compound & case & functional & remark & result \\
\hline
freestanding Hf0.5Zr0.5O2 membrane with (111) faces and 10 cation layers, derived from the monoclinic P21/c polymorph & Hf/Zr/Hf/Zr plane sequence, bare faces & r2SCAN+rVV10 & not checked against measurements & mean bond length of O bound to 2 cations (at the face with the higher vacuum level) 2.00 Å; mean Bader charge of O bound to 2 cations (at the face with the higher vacuum level) -1.25 e; mean bond length of O bound to 3 cations (at the face with the higher vacuum level) 2.15 Å; mean Bader charge of O bound to 3 cations (at the face with the higher vacuum level) -1.33 e; mean bond length of O bound to 4 cations (at the face with the higher vacuum level) 2.21 Å; mean Bader charge of O bound to 4 cations (at the face with the higher vacuum level) -1.34 e \\
a free-standing (110) film of 5 cation layers cut from polar orthorhombic (Pmn21) HfO2 & indexed on a 3.4 × 5.1 × 3.8 Å cell, at +1.5% biaxial strain, bare & r2SCAN+rVV10 & not checked against measurements & mean bond length of O bound to 2 cations (at the surface) 2.01 Å; mean Bader charge of O bound to 2 cations (at the surface) -1.28 e; mean bond length of O bound to 3 cations (at the surface) 2.15 Å; mean Bader charge of O bound to 3 cations (at the surface) -1.34 e; mean bond length of O bound to 4 cations (at the surface) 2.20 Å; mean Bader charge of O bound to 4 cations (at the surface) -1.33 e \\
polar o-phase (Pca21) ZrO2 (001) film with 7 layers of metal ions and vacuum on both sides & polar axis: c, adsorbates: none, face labels: as-cut polarization & r2SCAN+rVV10 & not checked against measurements; the film left that phase as it relaxed, and what it became depends on the search & mean bond length of O bound to 2 cations (at the polarization's negative face) 2.04 Å; mean Bader charge of O bound to 2 cations (at the polarization's negative face) -1.28 e; mean bond length of O bound to 3 cations (at the polarization's negative face) 2.07 Å; mean Bader charge of O bound to 3 cations (at the polarization's negative face) -1.29 e; mean bond length of O bound to 4 cations (at the polarization's negative face) 2.25 Å; mean Bader charge of O bound to 4 cations (at the polarization's negative face) -1.37 e \\
free-standing (112)-oriented anatase TiO2 film (I41/amd, 6 cation layers thick) & adsorbate density 4 H2O/29 Å² on each face & r2SCAN+rVV10 & not checked against measurements & mean bond length of O bound to 2 cations (at the surface) 1.89 Å; mean Bader charge of O bound to 2 cations (at the surface) -1.16 e; mean bond length of O bound to 3 cations (at the surface) 1.95 Å; mean Bader charge of O bound to 3 cations (at the surface) -1.17 e; mean bond length of OH bound to 1 cation (at the surface) 1.87 Å; mean Bader charge of OH bound to 1 cation (at the surface) -0.58 e \\
freestanding corundum-type Al2O3 (α phase, R-3c) nanosheet with (11-20) faces and a thickness of 6 cation layers & planes indexed in a 4.8 × 4.8 × 13.0 Å lattice, strained by +2% along both in-plane axes, bare surfaces & r2SCAN+rVV10 & not checked against measurements & mean bond length of O bound to 2 cations (at the surface) 1.73 Å; mean Bader charge of O bound to 2 cations (at the surface) -1.62 e; mean bond length of O bound to 3 cations (at the surface) 1.86 Å; mean Bader charge of O bound to 3 cations (at the surface) -1.65 e; mean bond length of O bound to 4 cations (at the surface) 1.99 Å; mean Bader charge of O bound to 4 cations (at the surface) -1.68 e \\
freestanding corundum-type Ga2O3 (α phase, R-3c) nanosheet with (11-20) faces and a thickness of 5 cation layers & indexing cell: 5.0 × 5.0 × 13.4 Å, adsorbates: none & r2SCAN+rVV10 & not checked against measurements & mean bond length of O bound to 2 cations (at the surface) 1.81 Å; mean Bader charge of O bound to 2 cations (at the surface) -1.23 e; mean bond length of O bound to 3 cations (at the surface) 1.96 Å; mean Bader charge of O bound to 3 cations (at the surface) -1.26 e; mean bond length of O bound to 4 cations (at the surface) 2.04 Å; mean Bader charge of O bound to 4 cations (at the surface) -1.30 e \\
4-cation-layer free-standing (001) slab of α-PbO2-structured SnO2 (Pbcn) & indexing cell: 4.7 × 5.7 × 5.2 Å, adsorbates: none & r2SCAN+rVV10 & not checked against measurements; it may have no barrier to the lower form; only metastable & mean bond length of O bound to 2 cations (at the face with the higher vacuum level) 1.98 Å; mean Bader charge of O bound to 2 cations (at the face with the higher vacuum level) -1.19 e; mean bond length of O bound to 3 cations (at the face with the higher vacuum level) 2.13 Å; mean Bader charge of O bound to 3 cations (at the face with the higher vacuum level) -1.27 e \\